{"formula": "CaB2C6", "sg": "P6/mmm", "xc": "HSE06 hybrid DFT", "energy of formation [eV/atom]": -0.17}
{"formula": "Ti6Ba2O13", "sg": "C2/m", "xc": "r2SCAN meta-GGA", "energy of formation [eV/atom]": -3.36}
{"formula": "SnCdNa2S4", "sg": "I-4", "xc": "r2SCAN meta-GGA", "energy of formation [eV/atom]": -0.95}
{"formula": "V4La11O26", "sg": "P1", "xc": "r²SCAN+U", "energy of formation [eV/atom]": -3.47}
{"formula": "BaMg2Bi2", "sg": "P-3m1", "xc": "r2SCAN meta-GGA", "energy of formation [eV/atom]": -0.80}
{"formula": "Hg2AgBSe4", "sg": "I-42m", "xc": "r²SCAN+rVV10", "energy of formation [eV/atom]": -0.17}
{"formula": "Mo16CrMg7O32", "sg": "I222", "xc": "r²SCAN+U", "energy of formation [eV/atom]": -2.19}
{"formula": "NdRbSe2", "sg": "R-3m", "xc": "r²SCAN+rVV10", "energy of formation [eV/atom]": -2.02}
{"formula": "beta-Ni4Mo", "xc": "r2SCAN meta-GGA", "energy of formation [eV/atom]": -0.04}
{"formula": "Nb2Hf2C3", "sg": "R-3m", "xc": "DFT (PBEsol)", "energy of formation [eV/atom]": -0.80}
{"formula": "Bi2Si2O7", "sg": "C2/m", "xc": "r2SCAN meta-GGA", "energy of formation [eV/atom]": -2.24}
{"formula": "BiInS3", "sg": "P21/m", "xc": "r²SCAN+rVV10", "energy of formation [eV/atom]": -0.59}